Calculated properties

compound, symmetry, theory, remark, energy relative to the composition-weighted average of Sr₂NF and Ca₂NF in their Fd-3m forms [meV per atom]
monoclinic Ca5 F4 N4 Sr3, "Cm, monoclinic", r2SCAN+D3(BJ)-ATM, doubtful: it includes the strain energy of another functional's geometry, 23.74